## thermal ALD of Pt on Pt(111) from Pt(CH3)3Cp, then O2, then NH3, doses: 10 Pa for 2 s then 100 Pa for 10 s then 100 Pa for 10 s, with 5 s purges
a mean-field microkinetic model on rev-vdW-DF2 (worse than guessing on published processes) results
remark: this model missed its lab check; the precursor already loosens a ligand as it lands; the model has no sink for the precursor's carbon, so any that stays limits growth; no growth of Pt, with solid C favoured; that may be false, as this functional puts deposition too far uphill
net Pt loading per cycle at T = 100 °C: 0.015 atoms/nm²